DFT results

When TiMgDy$_2$O$_6$(111) (P2$_1$/c) is calculated with DFT (r2SCAN) (remark: 4f levels left out), the VBM depth below vacuum is 6.62 eV.